With DFT (r2SCAN), we obtain for AgCrTiS₄ (P2/m, no. 10) an incompressibility of 60 GPa.

With DFT (r2SCAN), we obtain for LaIn₂Sn (P4/mmm, no. 123) an incompressibility of 56 GPa.

With DFT (r2SCAN), we obtain for Cr₆GaGe (Pm-3, no. 200) an incompressibility of 84 GPa.

With DFT (r2SCAN), we obtain for AuOF (R-3, no. 148) an incompressibility of 39 GPa.

Calculations on Ba₂CaO₂F₂ (I4/mmm, no. 139) with DFT (r2SCAN) yield an incompressibility of 69 GPa.

With DFT (r2SCAN), we obtain for Zr₄NiCu (P4/mcc, no. 124) an incompressibility of 117 GPa.

With DFT (r2SCAN), we obtain for ordered CaSe₀.₅S₀.₅ (P4/nmm, no. 129) an incompressibility of 56 GPa.

With DFT (r2SCAN), we obtain for cesium graphite (P6/mmm, no. 191) an incompressibility of 102 GPa.

Calculations on MnSn3Se4 (Cmmm) with r2SCAN+rVV10 yield an incompressibility of 59 GPa.

Calculations on Fe₃PdAl₄ (P2/m, no. 10) with DFT (r2SCAN) yield an incompressibility of 132 GPa.

With r2SCAN+rVV10, we obtain for Sr₂ScO₃Br (P4/nmm, no. 129) an incompressibility of 64 GPa.

With DFT (r2SCAN), we obtain for Cr2Rh3Cu (P4/mmm) an incompressibility of 196 GPa.

Calculations on MoP₂O₈ (P2₁2₁2, no. 18) with r2SCAN+rVV10 yield an incompressibility of 53 GPa.

With DFT (r2SCAN), we obtain for Ca₃Zn₂Si₂ (C2/m, no. 12) an incompressibility of 48 GPa.

Calculations on Mg₂Si₅N₈ (Cc, no. 9) with DFT (r2SCAN) yield an incompressibility of 165 GPa.

With DFT (r2SCAN), we obtain for MgTa₂N₄ (Cmcm, no. 63) an incompressibility of 218 GPa.

Calculations on Ca₄OCl₆ (P6₃mc, no. 186) with DFT (r2SCAN) yield an incompressibility of 45 GPa.

With DFT (r2SCAN), we obtain for LuRuB2 (Pnma) an incompressibility of 206 GPa.

Calculations on Cr3O5 (C2/c) with r2SCAN+U yield an incompressibility of 214 GPa.

With DFT (r2SCAN), we obtain for LiSGaF (LiSrGaF₆) an incompressibility of 63 GPa.

With DFT (r2SCAN), we obtain for Co2PdTe4 (Fd-3m) an incompressibility of 88 GPa.

Calculations on C₇H₈S (P2₁/c, no. 14) with r2SCAN+rVV10 yield an incompressibility of 11 GPa.

Calculations on Y₅Zr (Cm, no. 8) with DFT (r2SCAN) yield an incompressibility of 46 GPa.

Calculations on Y₂RhAl₈ (P4/mmm, no. 123) with DFT (r2SCAN) yield an incompressibility of 93 GPa.